Q: What does ωB97M-V//ωB97X-D3(BJ) give for the gas-phase dissociation RuF3⁺ → RuF2⁺ + F (remark: not checked against measurements; a ground state's spin is unsure)?
A: The dissociation energy at 0 K is 2.77 eV.

Q: What does ωB97M-V//ωB97X-D3(BJ) give for the gas-phase dissociation Rh(MeCp)(C2H4)⁺ → Rh(C2H4) + MeCp⁺ (remark: not checked against measurements; a ground state's spin is unsure)?
A: The dissociation energy at 0 K is 4.67 eV.

Q: What does ωB97M-V//ωB97X-D3(BJ) give for bond cleavage in isolated MoH(CO)4⁻ giving MoH(CO)3⁻ + CO (remark: not checked against measurements)?
A: The dissociation energy at 0 K is 1.41 eV.

Q: What does ωB97M-V//ωB97X-D3(BJ) give for the gas-phase dissociation SnMe(NH2)2⁺ → Sn(NH2)2⁺ + CH3 (remark: not checked against measurements)?
A: The dissociation energy at 0 K is 3.07 eV.

Q: What does ωB97M-V//ωB97X-D3(BJ) give for the gas-phase dissociation InCl2(NEt2)⁻ → InCl(NEt2)⁻ + Cl (remark: not checked against measurements)?
A: The dissociation energy at 0 K is 3.02 eV.

Q: What does ωB97M-V//ωB97X-D3(BJ) give for gas-phase elimination of an atomic fluorine anion from SF5⁻ to leave SF4 (remark: not checked against measurements)?
A: The dissociation energy at 0 K is 2.37 eV.

Task: estimate the ωB97M-V//ωB97X-D3(BJ) result for the gas-phase dissociation SiMe2(iBu)⁺ → SiMe2⁺ + iBu (remark: not checked against measurements).
Answer: dissociation energy at 0 K 4.42 eV

Task: estimate the ωB97M-V//ωB97X-D3(BJ) result for the gas-phase dissociation WCl5(OiPr)⁺ → WCl4(OiPr) + Cl⁺ (remark: not checked against measurements; the ion is at best metastable).
Answer: dissociation energy at 0 K 5.48 eV